According to r²SCAN+U, CrSn(SO4)2 (C2/m, #12) has a Curie-Weiss temperature θ_CW of -10 K.

According to r²SCAN+rVV10, C4H7CuNO5 (P21/c, #14) has a Curie-Weiss temperature θ_CW of -1.8 K.